{"formula": "Si(100)-(2×1) slab fully H-capped at the dimers, one H per dimer atom", "case": "etch step (*Si)2(*SiH)SiH + H2O(g) → (*Si)2(*SiH)Si(OH) + H2(g) (H2O replacing H), 1.18 nm² cell", "xc": "r²SCAN+rVV10", "zero-point correction to the activation barrier from the adsorbed state [eV]": -0.11, "change in zero-point energy from the separated reactants to the transition state [eV]": -0.06, "zero-point correction to the adsorption energy before reaction [eV]": 0.05, "difference in zero-point vibrational energy between the separated products and the separated reactants [eV]": -0.14}
{"formula": "(100) surface of Si₀.₅Ge₀.₅ whose dimers each carry OH on silicon and H on germanium, on alternate sides of the row", "case": "etch step (*Ge)(*GeH)(*Si)Si(OH) + HF(g) + HF(g) → (*GeH)(*Si)SiF(OH) + *GeH + HF(g) (HF breaking the Si-Ge back bond, with a second HF as the proton's relay), at the Si that starts bonded to O at 1.66, Si at 2.36, Ge at 2.39 and Ge at 2.47 Å, whose 2.39 Å bond breaks, 1.22 nm² cell", "xc": "r²SCAN+rVV10", "remark": "one random arrangement of the alloy", "ZPE correction to the activation energy from the adsorbed state [eV]": -0.16, "vibrational zero-point correction to the saddle-point energy relative to the infinitely separated reactants [eV]": 0.01, "ZPE correction to the coadsorption energy of both molecules before reaction [eV]": 0.17, "vibrational zero-point energy of the separated products relative to that of the separated reactants [eV]": 0.02}